First-principles data

1. cubic rubidium lead iodide (Pm3̄m): PET-MAD-S 1.6 (machine-learned potential) lowest Γ-point phonon frequency excluding acoustic modes (imaginary reported as negative) -33.10 cm⁻¹
2. ZrTiSi₄ (Amm2), (001)-plane biaxial strain: +3%: PBE density of states within about 0.2 eV of the Fermi energy 0.280 states/eV per atom
3. Cr3SiO8 (Pmmm), +2.4% uniaxial strain along [001]: PET-OMat-S (machine-learned potential) average volume per atom 10 Å³/atom
4. Pb₂TiSnO₆ (I4mm): PW91 (remark: doubtful: it includes the strain energy of another functional's geometry) formation energy -1.8 eV/atom
5. PtSeTe, sheet, in-plane strain: +0.5%, biaxial: PBE+D3(BJ) (remark: doubtful) workfunction 5.0 eV
6. AlBN₂ (Imm2), uniaxial strain ε = -0.8% along [010]: PBE+D3(BJ) energy relative to the unstrained structure 0.078 meV per atom, axial stress under uniaxial loading (tensile positive) -0.335 GPa
7. KNaGeAs₂ (Ima2): PET-OMAD-S+D3(BJ) (machine-learned potential) lowest Γ-point phonon frequency excluding acoustic modes (imaginary reported as negative) 61.78 cm⁻¹
8. Mn₂IrPd (P4/mmm): PBE (remark: not the ground state) theoretical density 11.57 g/cm3, mean nearest-neighbour (NN) spacing 2.660 Å, a 3.092 Å, cell parameter along the c axis 6.129 Å, average Ir-site bond length (8 nearest neighbors) 2.649 Å
9. Nb2Si3C5 (R3m): PET-OMAD-S (machine-learned potential) average volume per atom 12 Å³/atom
10. MgAl2 (Fd-3m), -0.75% biaxial strain in the (001) plane: MACE-MPA-0 (machine-learned potential) average volume per atom 19 Å³/atom
11. orthorhombic ZnGeN2 (Pna21): PBE relative energy vs. the Ima2 polymorph -427.4 meV per atom
12. akimotoite (magnesium metasilicate) (R3̄), P = 2.5 GPa: revPBE calculated electronic band gap 6.5 eV; vs experiment: MgSiO3 (enstatite, Pbca) at ambient pressure: band gap 8.8 eV (300 K, normal-incidence specular reflectance)
13. Sc₂Ge₂Te₅ (P3̄m1), (0001)-plane biaxial strain: +1%: rev-vdW-DF2 a 4.211 Å, cell parameter along the c axis 16.94 Å, theoretical density 5.574 g/cm3, mean nearest-neighbour (NN) spacing 2.926 Å, shortest Te–neighbor distance in the first coordination shell 2.851 Å, maximum distance from Te to its first-shell neighbors 3.076 Å
14. Mn2HfSnO6 (R3): r2SCAN largest single-site spin moment (m_max) 4.497 Bohr magnetons
15. CuIn (R3̄m), P = 15 GPa: r2SCAN density of states within about 0.2 eV of the Fermi energy 0.321 states/eV per atom, mean magnitude of the group velocity on the Fermi surface 12.11 10⁵ m/s
16. CdZn₄O₅ (R3m): r2SCAN (remark: doubtful: it includes the strain energy of another functional's geometry) formation energy -1.5 eV/atom
17. Te2Se7 (P1): SCAN calculated Eg^dir 0.378 eV
18. K₃GaSe₃ (P2₁/c): PBE hole conductivity effective mass (directional harmonic mean) 1.953 m₀
19. cubic cesium lead fluoride: HSEsol calculated Eg^dir 3.293 eV
20. YNiF₆ (P4₂/mcm): PBE+U average volume per atom 12 Å³/atom
21. KNaCr₂Se₄ (C2/m), alternating spin-up and spin-down (010) planes: HSEsol calculated electronic band gap 1.5 eV
22. Co9PtNi2 (P4/mmm), +1.5% biaxial strain in the (001) plane: PBEsol out-of-plane strain normal to (001) -1.810 %
23. theta-Al2Cu (I4/mcm): PBEsol density of states within about 0.4 eV of the Fermi energy 0.335 states/eV per atom
24. Cd₂HgS₂Se (Imm2): PBEsol calculated electronic band gap 0.2 eV